Computed values

PBE predicts that rhombohedral ordered Al0.5Ga1.5O3 (R3, No. 146) (-1.5% equibiaxial strain in (0001)) has a hole mass (harmonic mean over directions) of 1.400 m_e, an energy relative to the unstrained cell of 6.761 meV/atom and a mean in-plane stress, positive in tension of -7.207 GPa. PBE+U gives orthorhombic EuPd2Ge (Pnma, No. 62) a volume of 20.1 Å³/atom. vdW-DF-C09 gives Ru4GeSn3 (R3) (remark: doubtful: it includes the strain energy of another functional's geometry) a formation energy of -0.01 eV/atom. PBE gives rhombohedral Mg2CdZn2O5 (R3m, No. 160) (-2% [11-20] uniaxial strain) a lattice constant a of 3.331 Å, a lattice constant c of 41.40 Å, a density of 4.728 g/cm³, a mean distance to the nearest neighbour of 2.005 Å, a shortest distance from Cd to its first shell of neighbours of 2.172 Å and a longest distance from Cd to its first shell of neighbours of 2.230 Å. r2SCAN gives orthorhombic Fe2OF3 (Amm2, No. 38) a largest spin moment on one atom of 4.074 μB. PBE predicts that orthorhombic Cu2FeSnSe4 (Fmm2, No. 42) (-0.8% equibiaxial strain in (100)) has a magnetic moment of 0.00 μB/atom. PBEsol gives tetragonal CsRbClI (P4mm, No. 99) ((001)-plane biaxial strain: -3.6%, cell clamped out of plane) a mean distance to the nearest neighbour of 3.303 Å, a shortest distance from Rb to its first shell of neighbours of 3.187 Å and a longest distance from Rb to its first shell of neighbours of 3.429 Å. MACE-MPA-0 (machine-learned potential) gives Mg2TiGeO6 (R3) (+1.6% biaxial strain in the (0001) plane) a volume of 10.6 Å³/atom. PBEsol predicts that tetragonal NaZnAs (P4/nmm, No. 129) has a density of 4.529 g/cm³, a mean distance to the nearest neighbour of 2.726 Å, a lattice constant a of 4.120 Å, a lattice constant c of 7.052 Å and a mean distance from the As site to its 4 nearest neighbours of 2.569 Å. In experiments on it, a = 4.176, c = 7.088 Å (C38). GFN1-xTB (tight binding) predicts that trigonal ordered Ge0.625Si0.375 (P3m1, No. 156) (+3% equibiaxial strain in (0001)) has a volume of 24.5 Å³/atom. HSE06@PBE gives Ga4TeSe3 (P3m1) a theoretical band gap of 1.10 eV. r2SCAN gives monoclinic Mn2Te3O8 (C2/c, No. 15) a theoretical gap between filled and empty bands at the mesh's k-points, which can be wider than the band gap (0 if under 0.1 eV) of 2.21 eV. LDA predicts that Li6O2ClBr (P4/mmm) (+1% biaxial strain in the (001) plane) has a theoretical band gap of 4.44 eV. PBE predicts that cubic PdAu2Sn (F-43m, No. 216) has a density of 13.82 g/cm³, a mean distance to the nearest neighbour of 2.891 Å, a lattice constant a of 6.676 Å and a mean distance from the Pd site to its 8 nearest neighbours of 2.891 Å. PBEsol predicts that tetragonal SiPt (I-4m2, No. 119) (cell parameters taken from SiSn) has a mean distance to the nearest neighbour of 2.755 Å and a mean distance from the Pt site to its 6 nearest neighbours of 2.834 Å. GFN1-xTB (tight binding) predicts that trigonal Ga5AlN6 (P3m1, No. 156) (+1.6% equibiaxial strain in (0001)) has a volume of 13.2 Å³/atom. rVV10 predicts that trigonal TiReS2Se2 (P3m1, No. 156) has a magnetic moment of 0.05 μB/atom. PBE gives tetragonal Bi2FeAlO6 (P4/mmm, No. 123) a density of states within about 0.2 eV of the Fermi level of 0.324 states/eV per atom and a spin polarisation near the Fermi level of -57.70 %. PET-MAD-S 1.6 (machine-learned potential) predicts that rhombohedral ordered Hf0.4Zr0.6N (R-3m, No. 166) has an elastic constant C44 of 171.1 GPa, a Poisson's ratio (Hill average) of 0.246, a longitudinal speed of sound in a polycrystal of 6.327 km/s, a transverse speed of sound in a polycrystal of 3.672 km/s and an elastic Debye temperature of 530.5 K. PBE gives orthorhombic SiO2 (Pna21, No. 33) a longest distance from Si to its first shell of neighbours of 1.627 Å. LDA predicts that tetragonal FeCoMnNi (P4mm, No. 99) has a magnetic moment of 2.12 μB/atom. In experiments on FeCoMnNi (fcc, Fm-3m), the saturation moment per atom is 0.19 μB (as-cast, not at 0 K). GW (G₀W₀@PBEsol) gives CsCl-type RbCl (+2.4% equibiaxial strain in (110)) a theoretical smallest direct gap of 7.595 eV. Measurements on unstrained RbCl (Fm-3m) find a band gap of 8.29 eV. r2SCAN+rVV10 predicts that TiO2(B) (C2/m) (remark: doubtful: it includes the strain energy of another functional's geometry) has an energy relative to the Pnma structure of -106.7 meV/atom. PBEsol gives orthorhombic MoAg (Cmme, No. 67) a theoretical band gap of 0.00 eV.